First-principles data

Within DFT-r2SCAN, Mg2Cd3SSe4 in R3m (-0.75% biaxial strain in the (0001) plane) is found to have a softest optical mode frequency at q = 0 (negative if unstable) of 25.68 cm^-1, a relative permittivity εr (electronic contribution, averaged over directions) of 5.333 and a polarization-averaged long-wavelength refractive index of 2.309.
tetragonal PtBaNa2O4 in I-4m2 was studied in AM05, where its DOS near EF (about ±0.2 eV) equals 1.253 states/eV per atom.
orthorhombic PdCoSrBaN in Imma was studied in DFT-r2SCAN, where its DOS near EF (about ±0.4 eV) equals 0.430 states/eV per atom and its highest Γ-point phonon frequency of the simulation cell equals 835.2 cm^-1.
Within DFT-r2SCAN, trigonal Zn2MgTe3 in P3m1 is found to have a calculated Eg^dir of 1.883 eV.
Within DFT-PBEsol, MgCd3SeTe3 in Pmm2 (+2% uniaxial strain along [010]) is found to have a softest optical mode frequency at q = 0 (negative if unstable) of 32.25 cm^-1.
Within optB88-vdW, HfPtS4 in P-3m1 (remark: without LO-TO splitting) is found to have a highest-frequency Γ mode without LO–TO splitting of 332 cm^-1.
rhombohedral ordered Mg0.2Zn0.8Se0.6Te0.4 in R3m was studied in PET-MAD-S 1.6 (machine-learned potential), where its softest optical mode frequency at q = 0 (negative if unstable) equals 28.94 cm^-1.
Within DFT-HSE06, hexagonal Zr2CTe in P63/mmc (fixed Zr2BTe cell) is found to have a calculated Eg of 0.00 eV.
TaZn2Si in P4/mmm was studied in vdW-DF2 (remark: doubtful: it relaxed to a cell whose proportions differ from the given one's by over 8%), where its DOS near EF (about ±0.2 eV) equals 0.504 states/eV per atom, its average band velocity magnitude at EF equals 5.443 10⁵ m/s, its direction-averaged ωp equals 5.542 eV, its Drude ħω_p (ab-plane component) equals 5.678 eV, its intraband plasma frequency ωp (E ∥ c) equals 5.259 eV and its bulk resistivity × MFP, directional mean equals 10.68 10⁻¹⁶ Ω m².
Ba3In4O9 in R-3 was studied in AM05 (remark: doubtful: it includes the strain energy of another functional's geometry), where its enthalpy of formation equals -2.05 eV atom⁻¹.
Sc2TiZnN in P4/mmm was studied in optB88-vdW, where its DOS near EF (about ±0.4 eV) equals 0.630 states/eV per atom.
alpha-SnSe in Pnma was studied in BEEF-vdW, where its calculated Eg equals 0.94 eV. Experimentally, SnSe (Pnma) has a band gap of 0.86 eV (layered orthorhombic, 298 K).
Within DFT-PBEsol, trigonal Sn6S5Se in P-3m1 (remark: without LO-TO splitting) is found to have a highest-frequency Γ mode without LO–TO splitting of 226 cm^-1.
rhombohedral ScCuSi2O6 in R32 was studied in DFT-PBEsol, where its atomic volume equals 8.5 Å^3/atom.
Within r2SCAN+SOC, monoclinic La2SbSe in C2/m is found to have a DOS near EF (about ±0.4 eV) of 0.450 states/eV per atom.
Within DFT-PBEsol, tetragonal PdMoZr2 in P4/mmm is found to have a DOS near EF (about ±0.2 eV) of 0.647 states/eV per atom, an average band velocity magnitude at EF of 3.675 10⁵ m/s, an isotropic shear modulus μ (Hill approximation) of 50.56 GPa, an E_Hill of 137.1 GPa, an elastic tensor component C11 of 250.8 GPa and an elastic tensor component C12 of 125.1 GPa.
MgCu2-type Pd2Ba was studied in DFT-PBEsol (remark: doubtful), where its electron mean free path at 300 K equals 23.61 nm.
Within DFT-r2SCAN, rhombohedral NiPtZr2Ge2 in R3m is found to have an electron effective mass m* of 1.31 mₑ.
Within DFT-PBEsol, rhombohedral Al2ZnCa in R-3m is found to have an enthalpy of formation of -0.15 eV atom⁻¹.
trigonal Sn7Ge3PbSi in P3m1 (at 1.5 gigapascals) was studied in DFT (LDA), where its atomic volume equals 28.4 Å^3/atom.
trigonal AgYSeS in P3m1 (under biaxial strain of +0.5% in the (0001) plane) was studied in MS-B86bl, where its calculated Eg^dir equals 1.932 eV.
Within DFT (LDA), cubic Mo4HfSc in F-43m (at 10 gigapascals) is found to have a DOS near EF (about ±0.2 eV) of 0.687 states/eV per atom.
CsRbLi4BiSb in Pmm2 was studied in SevenNet-l3i5+D3(BJ) (machine-learned potential) (remark: doubtful: it relaxed to a cell whose proportions differ from the given one's by over 8%), where its enthalpy of formation equals -0.50 eV atom⁻¹.
tetragonal Ir2HfTiY in I-4m2 (fixed YTiNbIr2 cell) was studied in DFT-r2SCAN, where its phonon contribution to the basal-plane electrical resistivity at 300 K equals 45.48 μΩ cm, its phonon resistivity ρph parallel to c at T = 300 K equals 40.50 μΩ cm, its EPC constant λ equals 0.387 and its electron mean free path at 300 K equals 4.178 nm.
Within DFT-PBEsol, tetragonal SnHgAg2Te4 in I-42m is found to have an elastic tensor component C44 of 19.47 GPa, a Poisson's ratio (Hill) of 0.367, a polycrystalline longitudinal sound velocity of 3.078 km/s, a shear sound speed (polycrystalline) of 1.412 km/s and an elastic-constant Debye temperature TD of 147.9 K.
cubic Ba3GeO5 in P-43m was studied in BLYP, where its electron effective mass m* equals 0.42 mₑ.
Within HSE06+D3, monoclinic InScS3 in P21/m (uniaxially strained by -0.75% along [010]) is found to have a maximum distance from In to its first-shell neighbors of 2.573 Å and a mean transverse strain ε_trans of 0.161 %.
MgGa2SiO6 in R3 was studied in r2SCAN+D3(BJ), where its atomic volume equals 9.1 Å^3/atom.
BaTaNO2 in P4mm was studied in DFT-PBEsol, where its bulk modulus B equals 150 GPa.
tetragonal ordered LaOBr0.5I0.5 in P4mm was studied in r2SCAN+D3(BJ), where its atomic volume equals 24.0 Å^3/atom.
Within HISS, tetragonal ZnAgAu2 in P4/mmm (at 4 gigapascals) is found to have a DOS near EF (about ±0.2 eV) of 0.234 states/eV per atom and an average band velocity magnitude at EF of 11.72 10⁵ m/s.
Within DFT-PBEsol, tetragonal TaHfLaO6 in P42nm is found to have a hole eff. mass (directional harmonic avg.) of 4.816 mₑ.